## YbRu2Al10 in Cmcm
r2SCAN results
elastic shear modulus: 74.6 GPa
Young's modulus: 185 GPa
Poisson's ratio σ: 0.24
theoretical density: 5.14 g cm⁻³
bulk modulus: 119 GPa
A_U: 0.12

## Y6Ag5Au in Cmmm
r2SCAN results
B_0: 76 GPa

## PtZnSn in Pnma
r2SCAN results
real part of the relative permittivity at 633 nm: -14
ε_2 at 633 nm: 8.0

## NaMn2Al5O12 in Pbam
r²SCAN+U results
ΔE_f: -2.85 eV per atom

## MgPd6Au2 in P42/mnm
r2SCAN results
Mg–Pd nearest-neighbor distance: 2.80 angstrom
Pd–Au nearest-neighbor distance: 2.80 angstrom
d_NN(Pd–Pd): 2.80 angstrom

## Sr3Mg7Ge4 in C2/m
r2SCAN results
DOS at the Fermi level: 0.28 per eV per atom

## CaIrInSn in C2/m
r2SCAN results
EFG V_zz (Ca): -3.61 ×10²¹ V/m²
(V_xx − V_yy)/V_zz at the Ca site: 0.90
magnitude of C_Q(Ca): 3.56 MHz
highest Ca NQR frequency: 0.695 MHz
EFG V_zz (In): 10.5 ×10²¹ V/m²
(V_xx − V_yy)/V_zz at the In site: 0.19

## Pb4SnPoS4 in R3m
HSE06 results
calculated bandgap energy: 0.54 eV

## TlMnCrCl6 in P312
r²SCAN+U+rVV10 results
net magnetization: 0.89 Bohr magnetons per atom

## Pd2Pt5Sn in Pbam
r2SCAN results
imaginary part of the interband dielectric function at 0.5 eV: 140
imaginary part of the interband dielectric function at 0.75 eV: 99
imaginary part of the interband dielectric function at 1 eV: 59
imaginary part of the interband dielectric function at 1.25 eV: 42
imaginary part of the interband dielectric function at 1.5 eV: 33
imaginary part of the interband dielectric function at 2 eV: 22

## YPt2Zn in Pnma
r2SCAN results
imaginary part of the interband dielectric function at 0.5 eV: 72
imaginary part of the interband dielectric function at 0.75 eV: 36
imaginary part of the interband dielectric function at 1 eV: 25
imaginary part of the interband dielectric function at 1.25 eV: 21
imaginary part of the interband dielectric function at 1.5 eV: 19
imaginary part of the interband dielectric function at 2 eV: 21

## Li4Ag3SrF12 in Im-3
r2SCAN results
m(Ag): 0.57 Bohr magnetons
m(F): 0.10 Bohr magnetons